Q: What does ωB97X-D3(BJ) give for a reaction intermediate of Ta(CH3)2Br3 + Al(CH3)3 → Ta(CH3)3Br2 + Al(CH3)2Br (ligand exchange, gas phase) (singlet, with both the reactant and the product bonds)?
A: The Ta–Br distance (bond broken in the reaction) is 2.77 angstrom, the Ta-Br MBO (bond broken on reaction) is 0.53, the Al–C distance (bond broken in the reaction) is 2.14 angstrom, the Al-C MBO (bond broken on reaction) is 0.52, the r(Ta–C) for the bond made in the reaction is 2.39 angstrom and the Mayer bond order of the Ta–C bond formed in the reaction is 0.68.